Within r²SCAN, Al2PSb in Pmn21 is found to have a volumetric mass density of 3.487 g/cm³, a mean distance to the closest neighbouring atom of 2.448 Å, an a-axis length of 4.100 Å, a cell parameter along the b axis of 7.137 Å, a lattice parameter c of 6.728 Å and an average of the 4 shortest interatomic distances from the Al site of 2.526 Å.

In experiments on GaSbO4 (tetragonal, P42/mnm), the density is 6.57 g/cm³ (powder, from lattice parameters, X-ray density). Within r²SCAN, GaSbO₄ in P2₁/c, no. 14 is found to have a volumetric mass density of 6.536 g/cm³, a mean distance to the closest neighbouring atom of 1.967 Å, an a-axis length of 5.515 Å, a cell parameter along the b axis of 4.626 Å, a lattice parameter c of 5.553 Å and a β angle of the conventional unit cell of 113.6 deg.

Al3BP4 in P-4m2 was studied in r²SCAN, where its volumetric mass density equals 2.457 g/cm³, its mean distance to the closest neighbouring atom equals 2.254 Å, its a-axis length equals 3.676 Å, its lattice parameter c equals 10.78 Å and its average of the 4 shortest interatomic distances from the Al site equals 2.335 Å.

ScW₅ in Cmmm, no. 65 was studied in r²SCAN, where its volumetric mass density equals 16.27 g/cm³, its mean distance to the closest neighbouring atom equals 2.726 Å, its a-axis length equals 4.487 Å, its cell parameter along the b axis equals 9.684 Å, its lattice parameter c equals 4.528 Å and its mean radius of the first coordination shell around the tungsten site equals 2.902 Å.

V₄NiZn in P4/mmm, no. 123 was studied in r²SCAN, where its volumetric mass density equals 7.110 g/cm³, its mean distance to the closest neighbouring atom equals 2.508 Å and its avg. distance from V to its 12 NNs equals 2.643 Å.

Within GGA-PBEsol, ordered Ti₀.₂₅Hf₀.₇₅ in P4/mmm, no. 123 is found to have a volumetric mass density of 12.00 g/cm³, a mean distance to the closest neighbouring atom of 2.986 Å, an a-axis length of 5.112 Å, a lattice parameter c of 3.089 Å and an average of the 8 shortest interatomic distances from the Hf site of 2.986 Å.

Experiment gives unstrained BeTe (zincblende, F-43m) a density of 5.09 g/cm³ (calculated (X-ray) density). Within r²SCAN, zincblende BeTe (+2.4% biaxial strain in the (110) plane) is found to have a volumetric mass density of 4.814 g/cm³, a mean distance to the closest neighbouring atom of 2.466 Å, a smallest first-neighbour distance of tellurium of 2.466 Å, a first-shell Te bond distance (max.) of 2.501 Å and an ε⊥ (normal to the (110) plane) of -0.994 %.

Within r²SCAN, Zn₂ZrO₄ in Pbam, no. 55 is found to have a volumetric mass density of 5.735 g/cm³, a mean distance to the closest neighbouring atom of 1.964 Å, an a-axis length of 5.214 Å, a cell parameter along the b axis of 9.674 Å, a lattice parameter c of 3.283 Å and an average of the 6 shortest interatomic distances from the Zr site of 2.116 Å.